Computed values

compound	system	functional	remark	mean Cl-Al ICOHP for added chlorine bonded to 1 Al [eV]	average Cl–Al ICOBI of added Cl atoms coordinated to 1 Al
Cl-covered AlN(101̄0) at a coverage of 6.5 Cl atoms/nm², starting from the clean surface	0.93 nm² cell	r²SCAN+rVV10	a rebuilt layer, which a real surface needn't reach; from a provisional projection	-7.14	0.83